{"compound": "Ti₂TaNbN₄", "space_group": "#25", "method": "SevenNet-0 (machine-learned potential)", "heat of formation [eV atom⁻¹]": -1.41}